clean hexagonal La2O3(0001), ordered monolayer of C6H6O (R-OH → RO* + H*, R = phenyl, H* on a surface anion), Γ = 3.74 molecules nm⁻², 2/cell; rev-vdW-DF2 (remark: this kind of calculation missed its lab check; includes a rearrangement of the surface); d_SAM (top uncoated-surface atom to top adsorbate atom, excl. H): 4.6 Å
pristine (111) facet of Rh, ordered monolayer of the amine C6H7N (R-NH2 → RNH2*, R = phenyl), Γ = 4.6 molecules nm⁻², 2/cell; rev-vdW-DF2 (remark: this kind of calculation missed its lab check; not every molecule is bonded to the surface); d_SAM (top uncoated-surface atom to top adsorbate atom, excl. H): 5.9 Å
pristine (111) facet of Au, ordered monolayer of the phosphonic acid C6H6F9O3P (R-PO(OH)2 → RPO3H* + ½ H2, R = 1H,1H,2H,2H-perfluorohexyl), Γ = 3.43 molecules nm⁻², 1/cell; rev-vdW-DF2 (remark: this kind of calculation missed its lab check; without the herringbone reconstruction); d_SAM (top uncoated-surface atom to top adsorbate atom, excl. H): 10.5 Å
bare monoclinic HfO2(001), ordered monolayer of the sulfonic acid C10H5F17O3S (R-SO3H → RSO3* + H*, R = 1H,1H,2H,2H-perfluorodecyl, H* on a surface anion), 1.9 molecules per nm², 1 per cell; rev-vdW-DF2 (remark: this kind of calculation missed its lab check; includes a rearrangement of the surface); d_SAM (top uncoated-surface atom to top adsorbate atom, excl. H): 8.6 Å